Q: What does GGA-PBEsol give for random substitution of silicon by nickel in NiSi2 (nickel disilicide) (Fm-3m) (18% of Si sites, equivalent to 12.1 per 100 total lattice sites)?
A: The density of states at the Fermi level is 0.40 states/(eV atom).

Task: estimate the harmonic transition-state theory on rev-vdW-DF2 result for the reaction Ru(C2H5)Cp(CO)2* → Ru(C2H4)Cp(CO)2* + H* on Ru(0001) precovered with 7.5 NH per nm² (1.59 nm² cell) (remark: this method missed its lab check on clean surfaces' barriers; may be too fast, as any rise to the separated fragments isn't counted).
Answer: log10 of the forward rate constant in s⁻¹ (200 °C) 2.6, log10 of the forward rate constant in s⁻¹ (300 °C) 4.2, log10 of the forward rate constant in s⁻¹ (400 °C) 5.3 and log10 of the reaction probability per collision from the gas (300 °C, if the layer doesn't block it) 0.0

Q: What does LAK on r²SCAN geometries give for an O atom (bonded to 2 Ga; 3.87 Å from the defect) at an O vacancy holding one H (charge +1; as H on metal; the missing O was bonded to 1 In, 1 Ga and 1 Zn; nearest metals Ga at 2.0 Å, In at 2.1 Å, Zn at 2.7 Å, In at 3.1 Å and Ga at 3.4 Å) in amorphous InGaZnO4 (cooled at 270 K/ps) (remark: such values missed their lab check; a learned potential made the glass)?
A: The quadrupole coupling C_Q of ¹⁷O is -5.20 MHz.

Q: What does r²SCAN+rVV10 give for an originally pristine β-phase Si3N4(10-10) surface that has adsorbed 2.3 HCl per square nanometer (periodic surface cell, 1.32 nm² in area) (remark: a rebuilt layer, which a real surface needn't reach)?
A: The mean Bader charge before the modification (surface Si bonded to 1 Cl of the added atoms) is 3.12 e, the mean Bader charge after the modification (surface Si bonded to 1 Cl of the added atoms) is 3.19 e, the mean length of the intact back bonds to N before the modification (surface Si bonded to 1 Cl of the added atoms) is 1.644 Å and the mean length of the intact back bonds to N after the modification (surface Si bonded to 1 Cl of the added atoms) is 1.720 Å.

Q: What does scalar-relativistic ωB97M-V give for an isolated system of one neutral selenium atom and one neutral indium atom (lowest unrestricted SCF solution located) (remark: unlike r2SCAN's)?
A: The net number of unpaired spins (0.6 Å apart) is 1.

Q: What does rev-vdW-DF2 give for the surface reaction Si2H6(ads) → 2 SiH3(ads) on Mo(110) with N(CH3)2 preadsorbed at a coverage of 2.7 nm⁻² (slab area 1.12 × 10⁻¹⁴ cm² per cell) (remark: this method missed its lab check on clean surfaces' barriers; only an estimate, as no saddle converged; a reactant or product has no intact minimum)?
A: The reverse activation barrier from the separately adsorbed products is 4.28 eV and the energy of the transition state relative to the gas-phase reactant is -0.25 eV.

Q: What does PBEsol + Boltzmann transport with a constant mean free path give for NaZnSb (P4/nmm) (r2SCAN structure) (remark: the same calculation in r2SCAN missed its lab check; it has a gap, or nearly one, in some functional, so may be no metal; so anisotropic that a polycrystal's value can lie far from the mean)?
A: The apparent carrier density from the size of the mean Hall coefficient at 295 K is 0.0632 ×10²² cm⁻³ and the Hall mobility at 295 K per nm of mean free path is 11.5 cm²/(V s).

Task: estimate the ωB97M-V//ωB97X-D3(BJ) result for the Br-loss channel forming MoO2Br⁻ in DEA to gaseous MoO2Br2 (remark: not checked against measurements; unsure, as CCSD(T) disagrees; a ground state's spin is unsure).
Answer: thermochemical threshold energy at 0 K 0.74 eV

Q: What does HSE06 on r²SCAN geometries give for an In atom (bonded to 6 O at 2.15 to 2.28 Å) in amorphous InZnO_x (In/Zn = 1/1) (sample 1, generated by quenching, no defect introduced) (remark: such values missed their lab check, which had only other elements; a learned potential made the glass)?
A: The quadrupole coupling C_Q of ¹¹⁵In is 97 MHz.

Q: What does scalar-relativistic r²SCAN give for an isolated system of one neutral palladium atom and one neutral lanthanum atom (lowest-energy state found, classical scattering from the repulsive branch, La incident on Pd at rest, as a function of laboratory energy) (remark: not checked against measurements)?
A: The nuclear stopping cross section (at 231 eV) is 572 eV Å², the nuclear stopping cross section (at 692 eV) is 1160 eV Å², the nuclear stopping cross section (at 2305 eV) is 2270 eV Å² and the nuclear stopping cross section (at 6916 eV) is 3710 eV Å².

Task: estimate the optB88-vdW//rev-vdW-DF2 result for the reaction 3 Ir(C2H4)2Cp(g) + SiHCl3(g) + 5/2 H2(g) → Ir3Si(s) + 3 CpH(g) + 6 C2H4(g) + 3 HCl(g) (remark: this method missed its lab check, putting depositions too far uphill).
Answer: electronic reaction energy 0.60 eV, reaction free energy with each gas at 1 bar (200 °C) -3.84 eV, reaction free energy with each gas at 1 bar (300 °C) -4.74 eV and reaction free energy with each gas at 1 bar (400 °C) -5.61 eV

Q: What does r²SCAN+rVV10//rev-vdW-DF2 give for the splitting of surface-bound BN into adsorbed boron and nitrogen atoms on Si-terminated tetragonal MoSi2(112) (remark: the same calculation in rev-vdW-DF2 missed its lab check; the surface itself rearranges)?
A: The activation barrier from the adsorbed reactant is 1.51 eV.

Task: estimate the HISS result for H interstitial in amorphous In-Ga-Zn-O (In:Ga:Zn = 5:1:6) (realization no. 4 of the 162-atom cell) (remark: a learned potential made the glass; the activation energy is too high, to judge by measurements).
Answer: long-range migration barrier from the deepest site (charge +1) 1.16 eV

Task: estimate the r²SCAN+rVV10 result for a surface O atom (bonded to 3 Ir; level with the surface's top heavy atom; one of 4 alike) of 0.25 ML O(fcc)/Ir(111)-(2×2).
Answer: shortest bond length O-Ir 2.02 Å and longest bond length O-Ir 2.03 Å

Task: estimate the ωB97X-D3(BJ) result for gaseous Hf(NMe2)(OEt)⁺ (doublet, cation of: (dimethylamido)(ethoxo)hafnium).
Answer: Hirshfeld charge on the Hf atom 0.94 e, Hirshfeld charge on the dimethylamido ligand 0.08 e, Hirshfeld charge on the ethoxo ligand -0.02 e, Hirshfeld spin population on the Hf atom 0.96, Hirshfeld spin population on the dimethylamido ligand 0.02 and Hirshfeld spin population on the ethoxo ligand 0.01

Task: estimate the r²SCAN ΔSCF on r²SCAN+rVV10 geometries result for a C atom (in a molecule with no bond to the surface; bonded to H and 2 N; C-N 1.33 Å) of intact adsorbed 1,2,4-triazole on (101)-oriented α-cristobalite SiO2 with a single-silanol surface concentration of 4.9 × 10¹⁴ cm⁻² (at a coverage of 0.61/nm²) (remark: not checked against measurements).
Answer: core-level C 1s binding-energy shift (relative to C bonded to H and 2 N in gaseous triazole, 1.32 and 1.34 Å from its heavy neighbours) 0.21 eV, initial-state part of the C 1s shift (relative to C bonded to H and 2 N in gaseous triazole, 1.32 and 1.34 Å from its heavy neighbours) 1.06 eV and final-state (screening) part of the C 1s shift (relative to C bonded to H and 2 N in gaseous triazole, 1.32 and 1.34 Å from its heavy neighbours) -0.85 eV

Q: What does rev-vdW-DF2 give for V3Al (Pm-3n) (remark: has imaginary modes)?
A: The formation energy is -0.12 eV per atom.

Q: What does r²SCAN give for the (310) facet of Cu (copper) (Fm-3m) (15.8 Å slab model cleaved across an interlayer gap of 0.56 Å, relaxed with (1×1) periodicity, Cu atom nearest the vacuum)?
A: The outward displacement from the bulk site is -0.14 Å, the lateral displacement from the bulk site is 0.04 Å, the Bader charge is -0.01 e and the shortest Cu-Cu distance is 2.407 Å.

Task: estimate the PBE0-D3(BJ)//ωB97X-D3(BJ) result for NF⁻ production from N2F2 by gas-phase dissociative attachment (neutral fragment NF) (parent molecule: difluorodiazene) (remark: not checked against measurements).
Answer: thermochemical threshold energy at 0 K 3.65 eV

Q: What does r²SCAN+rVV10 give for trisilylamine adsorbed on fluorinated monoclinic HfO2(-111), with 18.3 F per nm² (coverage 0.76 per nm², intact) (remark: the surface is metastable, as it has a lower form; a bond of the surface opens)?
A: The shortest bond from adsorbate H to surface Hf is 2.14 Å, the largest change in Si-H bond length on adsorption is 0.040 Å and the largest change in Si-N bond length on adsorption is -0.032 Å.

Q: What does PBEsol ΔSCF on r²SCAN+rVV10 geometries give for an F atom (bonded to Nb; accepting an H bond from O; one of 5 alike) of intact adsorbed NbF5 on hydroxylated α-Al2O3 (0001) facet with bridge-bonded OH at a surface concentration of 15.3/nm² (at a coverage of 0.73/nm²) (remark: its lab check passed, but had no case like this; a bond of the surface opens; less sure, as electrons probably drifted into a level that the hole pulls down)?
A: The core-level F 1s binding energy (from the vacuum level of the adsorbate-free surface, calibrated to one measured line) is 690.03 eV.

Task: estimate the PBEsol + Boltzmann transport with a constant mean free path result for AuTlSb (Pna2_1) (structure optimized with r2SCAN, axes chosen so that b > a > c) (remark: the same calculation in r2SCAN missed its lab check; without dispersion, so weakly bound layers or chains may lie too far apart; so anisotropic that a polycrystal's value can lie far from the mean).
Answer: ordinary weak-field Hall coefficient at 295 K (negative if electron-like) (field along a) 19.3 ×10⁻¹⁰ m³/C, ordinary weak-field Hall coefficient at 295 K (negative if electron-like) (field along b) 18.4 ×10⁻¹⁰ m³/C, ordinary weak-field Hall coefficient at 295 K (negative if electron-like) (field along c) 11.8 ×10⁻¹⁰ m³/C and ordinary weak-field Hall coefficient at 295 K (negative if electron-like) (averaged over directions) 16.5 ×10⁻¹⁰ m³/C

Task: estimate the HSE result for interstitial H near the interface of Al2O3 on GaN(0001) (1.3 Å into the GaN from interface 1, the Ga face, (0001), of GaN against Al2O3, bonded to 1 N at charge +1, bonded to 1 Ga at charge -1) (remark: one site in one model).
Answer: net spin moment (charge state +1) 0.00 μB, length of the H atom's shortest bond, to N (charge state +1) 1.012 Å and intrinsic atomic orbital (IAO) charge of the H atom (charge state +1) 0.24 e

Task: estimate the r²SCAN result for an O atom (bonded to 3 In; 3.79 Å from the defect) at interstitial H (charge -1; as H on metal; nearest metals In at 1.8 Å, In at 2.7 Å, In at 2.7 Å, In at 3.1 Å and In at 3.1 Å) in amorphous 10:1:1 indium-gallium-zinc oxide (remark: such values missed their lab check; a learned potential made the glass; usually not the lowest form at this charge).
Answer: quadrupole coupling C_Q of ¹⁷O 4.88 MHz and field-gradient asymmetry η 0.44